Calculated properties

A (211)-oriented surface of iridium (space group Fm-3m, no. 225) (Ir atom 1.37 Å beneath the top atom of a relaxed 1×1 slab, 15.7 Å thick, cleaved across a 0.78 Å interlayer gap) was studied in r2SCAN, where its outward displacement from the bulk site equals 0.05 Å, its lateral displacement from the bulk site equals 0.01 Å, its Bader charge equals -0.03 e and its shortest Ir-Ir distance equals 2.663 Å.